Simulation summary

Sb-decorated bcc Mo Σ3(110) twist GB, ground-state solute position, one solute per 0.84 nm² of boundary / r²SCAN / shortest Sb-Mo distance from the solute 2.74 Å / Bader charge of the Sb solute -0.50 e / Voronoi volume of the Sb solute 16.7 Å³